Simulation summary

Q: What does DFT (r2SCAN) give for strontium tin nitride (Sr3Sn2N2) (I4/mmm)?
A: The Sn–N nearest-neighbor distance is 2.05 Å, the Sr–N nearest-neighbor distance is 2.54 Å and the Sr–Sn nearest-neighbor distance is 3.48 Å.

Q: What does DFT (r2SCAN) give for intermetallic La2IrAgAu (P4/nmm)?
A: The La–Ir nearest-neighbor distance is 2.65 Å and the Ag–Au nearest-neighbor distance is 2.89 Å.

Task: estimate the r²SCAN+rVV10 result for Pb2HgCl6 (Pnnm).
Answer: Hg–Cl nearest-neighbor distance 2.61 Å and Pb–Cl nearest-neighbor distance 2.84 Å

Q: What does DFT (r2SCAN) give for Ca3CrN4 (Pbca)?
A: The Cr–N nearest-neighbor distance is 1.72 Å and the Ca–N nearest-neighbor distance is 2.34 Å.

Task: estimate the DFT (r2SCAN) result for nickel cobalt telluride (Ni2CoTe2) (Ibam).
Answer: Co–Te nearest-neighbor distance 2.46 Å and Ni–Te nearest-neighbor distance 2.48 Å

Task: estimate the DFT (r2SCAN) result for intermetallic Ag3Zn2Ga4 (P3m1).
Answer: Zn–Ga nearest-neighbor distance 2.46 Å, Ag–Zn nearest-neighbor distance 2.71 Å, dNN(Ga–Ga) 2.74 Å and Ag–Ga nearest-neighbor distance 2.79 Å

Q: What does DFT (r2SCAN) give for intermetallic Ca3La2 (R-3m)?
A: The dNN(La–La) is 3.72 Å and the dNN(Ca–Ca) is 3.87 Å.

Q: What does r²SCAN+rVV10 give for C13H15N5O2S (P-1)?
A: The H–N nearest-neighbor distance is 1.02 Å, the C–H nearest-neighbor distance is 1.08 Å, the C–O nearest-neighbor distance is 1.22 Å, the C–N nearest-neighbor distance is 1.32 Å, the dNN(C–C) is 1.39 Å and the C–S nearest-neighbor distance is 1.67 Å.

Task: estimate the DFT (r2SCAN) result for Nb4Ru5Ir4 (I4/m).
Answer: Nb–Ru nearest-neighbor distance 2.62 Å and Ru–Ir nearest-neighbor distance 2.71 Å

Task: estimate the r²SCAN+U result for magnesium cobalt vanadium oxide (Mg30CoVO32) (P4/mmm).
Answer: Mg–O nearest-neighbor distance 2.07 Å, Co–O nearest-neighbor distance 2.09 Å and V–O nearest-neighbor distance 2.12 Å

Task: estimate the r²SCAN+rVV10 result for cesium uranium sulfide (Cs3US4) (P2/c).
Answer: U–S nearest-neighbor distance 2.56 Å and Cs–S nearest-neighbor distance 3.29 Å

Q: What does DFT (r2SCAN) give for yttrium nickel phosphide (Y2Ni12P7) (P-3)?
A: The Ni–P nearest-neighbor distance is 2.20 Å and the Y–P nearest-neighbor distance is 2.86 Å.

Q: What does DFT (r2SCAN) give for Zr4NbN4 (I4/m)?
A: The Zr–N nearest-neighbor distance is 2.22 Å and the Nb–N nearest-neighbor distance is 2.24 Å.

Q: What does DFT (r2SCAN) give for intermetallic Y2RhPtGa4 (Amm2)?
A: The dNN(Ga–Ga) is 2.57 Å, the Rh–Ga nearest-neighbor distance is 2.59 Å, the Pt–Ga nearest-neighbor distance is 2.62 Å, the Y–Rh nearest-neighbor distance is 2.90 Å and the Y–Pt nearest-neighbor distance is 2.92 Å.

Task: estimate the DFT (r2SCAN) result for copper sulfide (CuS2) (C2/m).
Answer: dNN(S–S) 2.02 Å and Cu–S nearest-neighbor distance 2.39 Å

Q: What does DFT (r2SCAN) give for Rb2CmF6 (P-62m)?
A: The minimum Cm–F interatomic distance is 2.22 Å and the Rb–F nearest-neighbor distance is 2.75 Å.